{"compound": "gas-phase reaction Mn(SiH3)(CO)5 → Mn(SiH3)(CO)4 + CO", "method": "CCSD(T)//PBE0-D3(BJ)", "remark": "a large T1 diagnostic", "bond dissociation enthalpy at 298 K [kJ/mol]": 191.6}
{"compound": "the gas-phase reaction ZrF(OMe)3 → ZrF(OMe)2 + OMe", "method": "ωB97M(2)//PBE0-D3(BJ)", "remark": "not checked against measurements", "bond dissociation enthalpy at 298 K [kJ/mol]": 476.0}
{"compound": "gas-phase reaction Hf(NMe2)3(hmds) → Hf(NMe2)3 + hmds", "system": "hmds: bis(trimethylsilyl)amido", "method": "PBE0-D3(BJ)", "remark": "not checked against measurements", "bond dissociation enthalpy at 298 K [kJ/mol]": 470.4, "reaction entropy at 298 K and 1 bar [J/(mol K)]": 230}
{"compound": "gas-phase reaction SiF3(NSi2H6) → SiF3 + NSi2H6", "system": "NSi2H6: disilylamido", "method": "PBE0-D3(BJ)", "remark": "not checked against measurements", "bond dissociation enthalpy at 298 K [kJ/mol]": 496.8, "reaction entropy at 298 K and 1 bar [J/(mol K)]": 193}
{"compound": "the gas-phase reaction AlH2(NCO) → AlH2 + NCO", "method": "ωB97M-V//PBE0-D3(BJ)", "remark": "not checked against measurements", "bond dissociation enthalpy at 298 K [kJ/mol]": 524.5, "Gibbs energy of reaction at 298 K and 1 bar [kJ/mol]": 479, "Gibbs energy of reaction at 500 K and 1 bar [kJ/mol]": 447, "Gibbs energy of reaction at 700 K and 1 bar [kJ/mol]": 415}
{"compound": "the gas-phase reaction SnF2(OH)2 → SnF2(OH) + OH", "method": "ωB97M-V//PBE0-D3(BJ)", "remark": "not checked against measurements", "bond dissociation enthalpy at 298 K [kJ/mol]": 360.2, "Gibbs energy of reaction at 298 K and 1 bar [kJ/mol]": 313, "Gibbs energy of reaction at 500 K and 1 bar [kJ/mol]": 281, "Gibbs energy of reaction at 700 K and 1 bar [kJ/mol]": 250}
{"compound": "the gas-phase reaction TaEtF4 → TaF4 + Et", "method": "ωB97M-V//PBE0-D3(BJ)", "bond dissociation enthalpy at 298 K [kJ/mol]": 271.6, "Gibbs energy of reaction at 298 K and 1 bar [kJ/mol]": 217, "Gibbs energy of reaction at 500 K and 1 bar [kJ/mol]": 179, "Gibbs energy of reaction at 700 K and 1 bar [kJ/mol]": 142}
{"compound": "gas-phase reaction SeClBr → SeCl + Br", "method": "PBE0-D3(BJ)", "bond dissociation enthalpy at 298 K [kJ/mol]": 204.6, "reaction entropy at 298 K and 1 bar [J/(mol K)]": 109}
{"compound": "the gas-phase reaction SeHF → SeH + F", "method": "CCSD(T)//PBE0-D3(BJ)", "bond dissociation enthalpy at 298 K [kJ/mol]": 313.5}
{"compound": "the gas-phase reaction Ti(MeCp)Me3 → Ti(MeCp)Me2 + Me", "method": "ωB97M-V//PBE0-D3(BJ)", "bond dissociation enthalpy at 298 K [kJ/mol]": 228.0, "Gibbs energy of reaction at 298 K and 1 bar [kJ/mol]": 176, "Gibbs energy of reaction at 500 K and 1 bar [kJ/mol]": 141, "Gibbs energy of reaction at 700 K and 1 bar [kJ/mol]": 108}
{"compound": "gas-phase reaction GaMe2(OPh) → GaMe2 + OPh", "method": "ωB97M-V//PBE0-D3(BJ)", "remark": "not checked against measurements", "bond dissociation enthalpy at 298 K [kJ/mol]": 339.2, "Gibbs energy of reaction at 298 K and 1 bar [kJ/mol]": 288, "Gibbs energy of reaction at 500 K and 1 bar [kJ/mol]": 251, "Gibbs energy of reaction at 700 K and 1 bar [kJ/mol]": 213}
{"compound": "gas-phase reaction InH2(NEtMe) → InH(NEtMe) + H", "method": "ωB97M(2)//PBE0-D3(BJ)", "remark": "not checked against measurements", "bond dissociation enthalpy at 298 K [kJ/mol]": 301.3}
{"compound": "gas-phase reaction Zr(MeCp)(OMe)3 → Zr(MeCp)(OMe)2 + OMe", "method": "ωB97M(2)//PBE0-D3(BJ)", "remark": "not checked against measurements", "bond dissociation enthalpy at 298 K [kJ/mol]": 444.4}
{"compound": "gas-phase reaction AsBr → As + Br", "method": "CCSD(T)//PBE0-D3(BJ)", "bond dissociation enthalpy at 298 K [kJ/mol]": 240.0}
{"compound": "gas-phase reaction GeCl2(NMe2)2 → GeCl(NMe2)2 + Cl", "method": "r2SCAN-D4//PBE0-D3(BJ)", "bond dissociation enthalpy at 298 K [kJ/mol]": 378.8}
{"compound": "gas-phase reaction ScCp2Cl → ScCp2 + Cl", "method": "r2SCAN-D4//PBE0-D3(BJ)", "remark": "not checked against measurements", "bond dissociation enthalpy at 298 K [kJ/mol]": 491.7}
{"compound": "gas-phase reaction SiMe3(OMe) → SiMe2(OMe) + Me", "method": "PBE0-D3(BJ)", "bond dissociation enthalpy at 298 K [kJ/mol]": 376.0, "reaction entropy at 298 K and 1 bar [J/(mol K)]": 170}
{"compound": "the gas-phase reaction InMe2(vinyl) → InMe2 + vinyl", "method": "ωB97M(2)//PBE0-D3(BJ)", "remark": "not checked against measurements", "bond dissociation enthalpy at 298 K [kJ/mol]": 306.6}
{"compound": "gas-phase reaction AlMeCl2(PMe3) → AlMeCl2 + PMe3", "method": "ωB97M-V//PBE0-D3(BJ)", "remark": "this method missed its lab check", "bond dissociation enthalpy at 298 K [kJ/mol]": 121.7, "Gibbs energy of reaction at 298 K and 1 bar [kJ/mol]": 75, "Gibbs energy of reaction at 500 K and 1 bar [kJ/mol]": 41, "Gibbs energy of reaction at 700 K and 1 bar [kJ/mol]": 7}
{"compound": "the gas-phase reaction HfF2(OH)2 → HfF(OH)2 + F", "method": "r2SCAN-D4//PBE0-D3(BJ)", "remark": "not checked against measurements", "bond dissociation enthalpy at 298 K [kJ/mol]": 660.8}
{"compound": "gas-phase reaction Bi(NEtMe)3 → Bi(NEtMe)2 + NEtMe", "method": "CCSD(T)//PBE0-D3(BJ)", "remark": "not checked against measurements", "bond dissociation enthalpy at 298 K [kJ/mol]": 198.1}
{"compound": "gas-phase reaction BiHCl2 → BiCl2 + H", "method": "CCSD(T)//PBE0-D3(BJ)", "remark": "not checked against measurements", "bond dissociation enthalpy at 298 K [kJ/mol]": 224.7}
{"compound": "gas-phase reaction Bi(tBu)Cl2 → BiCl2 + tBu", "method": "r2SCAN-D4//PBE0-D3(BJ)", "remark": "not checked against measurements", "bond dissociation enthalpy at 298 K [kJ/mol]": 164.0}
{"compound": "the gas-phase reaction Ru(Me-amd)2(CO)2 → Ru(Me-amd)(CO)2 + Me-amd", "system": "Me-amd: N,N'-dimethylacetamidinato", "method": "PBE0-D3(BJ)", "remark": "not checked against measurements", "bond dissociation enthalpy at 298 K [kJ/mol]": 287.0, "reaction entropy at 298 K and 1 bar [J/(mol K)]": 222}